(101) ThWSi2 surface (space group #62); r2SCAN+rVV10; surface energy per unit area 1.96 J/m^2
Cu16Zn8Sn7WS32 (space group #82); r2SCAN; rigidity modulus 32 GPa; E-modulus 84 GPa
Hf4TaOs5 (space group #123); r2SCAN; crystallographic density D_x 18.24 g/cm³; E_compound − E_competing phases 22 meV per atom; cohesive energy E_c 8.08 eV atom⁻¹; N(E_F) 0.28 per eV per atom
beta-lead(IV) oxide, nonmagnetic calculation; r2SCAN; heat of formation -0.96 eV atom⁻¹; vs lab value: PbO2 (plattnerite, P42/mnm): formation enthalpy -277.4 kJ/mol (298.15 K)